Simulation summary

We ran TM on W2Cr3N5 (P-6m2) and found that its theoretical bandgap is 0.00 eV.
When Ag<sub>7</sub>Bi<sub>3</sub> (C2/m, monoclinic) is calculated with vdW-DF2, the theoretical bandgap is 0.00 eV.
We ran HSE12s on Fe<sub>2</sub>Co (P-3m1, trigonal) (+2.4% (0001) biaxial strain) and found that its theoretical bandgap is 0.00 eV.
When Kr (solid, Fm-3m) is measured, the band gap is 11.7 eV. When Kr (R-3m, rhombohedral) is calculated with DD-r2SCANH, the theoretical bandgap is 12.09 eV.